| Formula | Space group | Case | Functional | ΔE<sub>f</sub> [eV/atom] |
|---|---|---|---|---|
| BaBr<sub>2</sub>ClCs | Pnma | no spin | DFT (PBE) | -2.17 |